{"compound": "GaSe", "space_group": "P63/mmc", "method": "r2SCAN", "formation energy [eV atom⁻¹]": -0.33, "expt.": "GaSe (phase not stated): formation enthalpy -161.2 kJ/mol"}
{"compound": "Ta₃PdIr₂", "space_group": "No. 123", "method": "MACE-MPA-0 (machine-learned potential)", "formation energy [eV atom⁻¹]": -0.51}
{"compound": "Ba₃Cu₂P₄", "space_group": "No. 12", "method": "PBEsol", "formation energy [eV atom⁻¹]": -0.79}
{"compound": "Zr₃Pt₄Sb₄", "space_group": "No. 121", "method": "HSE06", "remark": "doubtful: it includes the strain energy of another functional's geometry", "formation energy [eV atom⁻¹]": -1.12}
{"compound": "Mn₂Zn₂N", "space_group": "No. 123", "method": "MACE-MPA-0 (machine-learned potential)", "formation energy [eV atom⁻¹]": 0.27}
{"compound": "WRh₃", "space_group": "No. 221", "method": "vdW-DF-cx", "formation energy [eV atom⁻¹]": -0.23}
{"compound": "Sc₄Ag₂CuAl", "space_group": "No. 166", "method": "r2SCAN+SOC", "formation energy [eV atom⁻¹]": -0.33}
{"compound": "NiSeS", "space_group": "P213", "method": "BEEF-vdW", "formation energy [eV atom⁻¹]": -0.21}